First-principles data

At the r²SCAN level, SrIr₄Ge₄ [P4/mmm] shows a mass per unit volume of 10.54 g/cm3, an energy of cohesion of 5.50 eV/atom and a DOS at EF of 0.454 per eV per atom. According to GGA-PBEsol, Ce₄Tc₇Ge₆ [Im3̄m] has a mass per unit volume of 9.52 g/cm3 and a DOS at EF of 1.27 per eV per atom. According to r2SCAN+rVV10, Y3InSe6 [Cmc21] has a mass per unit volume of 5.34 g/cm3, an E_hull (compound itself excluded from the hull) of 17 meV atom⁻¹ and an energy of cohesion of 4.98 eV/atom. According to r²SCAN, NiZrN₂ [R3̄m] has a mass per unit volume of 6.95 g/cm3, an E_hull (compound itself excluded from the hull) of 117 meV atom⁻¹ and an energy of cohesion of 5.91 eV/atom. According to r2SCAN+rVV10, NbTe₄ [P4/mcc] has a mass per unit volume of 6.77 g/cm3, an E_hull (compound itself excluded from the hull) of 17 meV atom⁻¹, an energy of cohesion of 3.69 eV/atom and a DOS at EF of 0.29 per eV per atom. At the r2SCAN+rVV10 level, Te [Pnnm] shows a mass per unit volume of 5.73 g/cm3, an E_hull (compound itself excluded from the hull) of 70 meV atom⁻¹ and an energy of cohesion of 2.44 eV/atom. Experimentally, Te (P3121) has a cohesive energy of 2 eV per atom (0 K). Experimentally, Te (rhombic) has a density of 6.24 g/cm³ (293 K). According to GGA-PBEsol, LaB₂C [R3̄m] has a mass per unit volume of 5.69 g/cm3, an E_hull (compound itself excluded from the hull) of 27 meV atom⁻¹ and a DOS at EF of 0.34 per eV per atom. According to r²SCAN, Mn₂FeRu₅ [Amm2] has a mass per unit volume of 10.47 g/cm3, an E_hull (compound itself excluded from the hull) of 39 meV atom⁻¹, an energy of cohesion of 5.34 eV/atom and a DOS at EF of 0.67 per eV per atom. According to r²SCAN, Ag4FeIr3(SO4)8 [C2/m] has a mass per unit volume of 5.03 g/cm3, an E_hull (compound itself excluded from the hull) of 2 meV atom⁻¹ and an energy of cohesion of 4.31 eV/atom. According to r2SCAN+rVV10, Ta₈InTe [P4/nmm] has a mass per unit volume of 13.88 g/cm3, an E_hull (compound itself excluded from the hull) of 43 meV atom⁻¹, an energy of cohesion of 7.24 eV/atom and a DOS at EF of 0.92 per eV per atom. According to r²SCAN, Mn₅Ga₂Ge [P4/mmm] has a mass per unit volume of 7.00 g/cm3, an E_hull (compound itself excluded from the hull) of 55 meV atom⁻¹, an energy of cohesion of 3.36 eV/atom and a DOS at EF of 0.41 per eV per atom. At the r²SCAN level, Cu₂CdGeO₄ [P2/c] shows a mass per unit volume of 6.34 g/cm3, an E_hull (compound itself excluded from the hull) of 44 meV atom⁻¹ and an energy of cohesion of 4.19 eV/atom. At the r²SCAN level, CuAg₁₄Sn [Pmmm] shows a mass per unit volume of 10.10 g/cm3, an E_hull (compound itself excluded from the hull) of 40 meV atom⁻¹, an energy of cohesion of 2.91 eV/atom and a DOS at EF of 0.28 per eV per atom. According to r²SCAN, Mg₃In₂₈CrN₃₂ [P1] has a mass per unit volume of 6.47 g/cm3, an E_hull (compound itself excluded from the hull) of 34 meV atom⁻¹ and an energy of cohesion of 3.74 eV/atom. At the r²SCAN level, Mo3In [Pm-3n] shows a mass per unit volume of 10.14 g/cm3, an E_hull (compound itself excluded from the hull) of 154 meV atom⁻¹, an energy of cohesion of 4.69 eV/atom and a DOS at EF of 0.50 per eV per atom. According to r²SCAN, Ra₄TiO₆ [I4/mmm] has a mass per unit volume of 8.35 g/cm3, an E_hull (compound itself excluded from the hull) of 48 meV atom⁻¹ and an energy of cohesion of 5.42 eV/atom. According to r2SCAN+U+rVV10, triclinic CuWO₄ has a mass per unit volume of 7.89 g/cm3 and an E_hull (compound itself excluded from the hull) of -6 meV atom⁻¹. As measured, it has a density of 7.5 g/cm³ (298 K). At the r²SCAN level, AlPaBr₄Cl₄ [I4̄] shows a mass per unit volume of 3.68 g/cm3, an E_hull (compound itself excluded from the hull) of 25 meV atom⁻¹ and an energy of cohesion of 3.76 eV/atom. At the r²SCAN level, KMg₂V₄Si₈O₂₄ [P2] shows a mass per unit volume of 3.12 g/cm3, an E_hull (compound itself excluded from the hull) of 19 meV atom⁻¹, an energy of cohesion of 6.17 eV/atom and a DOS at EF of 0.14 per eV per atom. According to r²SCAN, TaW₃Ir₄Pt₄ [C2/m] has a mass per unit volume of 20.93 g/cm3, an energy of cohesion of 7.31 eV/atom and a DOS at EF of 0.599 per eV per atom. At the r2SCAN+rVV10 level, Ra₅Hg₃Sb [Cmmm] shows a mass per unit volume of 8.19 g/cm3, an E_hull (compound itself excluded from the hull) of 55 meV atom⁻¹, an energy of cohesion of 2.11 eV/atom and a DOS at EF of 0.58 per eV per atom. At the r2SCAN+rVV10 level, SnSe2 [C2/m] shows a mass per unit volume of 5.83 g/cm3, an E_hull (compound itself excluded from the hull) of 27 meV atom⁻¹ and an energy of cohesion of 3.37 eV/atom. Experimentally, SnSe2 (P-3m1) has a cohesive energy of 3.03 eV per atom (heats of formation). Experimentally, SnSe2 (trigonal, P-3m1) has a density of 6.01 g/cm³. According to r²SCAN, Tl₃YF₆ [P2₁/c] has a mass per unit volume of 6.64 g/cm3 and an energy of cohesion of 4.45 eV/atom. According to r2SCAN+rVV10, Sr₃ScAlN₄ [Pnna] has a mass per unit volume of 4.31 g/cm3, an E_hull (compound itself excluded from the hull) of 29 meV atom⁻¹ and an energy of cohesion of 4.97 eV/atom.